Computed values

* amorphous Hf2Si2O5N2, reaction Si-N + H2 → Si-H + H-N of one molecule with one Si-N bond, at one 1.68 Å bond picked as typical, with the attacked Si bonded to 2 O and 2 N, and the leaving N to 2 Si and 1 Hf at angles of 126° and 134° to the bond, in the product: r2SCAN+rVV10 (remark: a learned potential made the glass; the attacked bond doesn't fully break) QTAIM charge of the attacked Si center 3.08 e, Bader charge on the leaving N atom -1.90 e, Bader charge of the molecule's attacking hydrogen -0.67 e, Bader charge on the transferred H atom 0.42 e
* BPSG (Si₂₈B₆P₄O₇₅ model, Si:B:P = 14:3:2), reaction Si-O + HCl → Si-Cl + H-O of one molecule with one Si-O bond, at one typical 1.6 Å bond of the attacked SiO4 unit, leaving O shared by 2 Si with a bond angle of 138°, transition-state values: r2SCAN+rVV10 (remark: the glass is a bond-switching model; the attacked bond doesn't fully break) QTAIM charge of the attacked Si center 3.24 e, Bader charge on the leaving O atom -1.57 e, Bader charge q of the Cl from the incoming molecule -0.69 e, Bader charge on the transferred H atom 0.66 e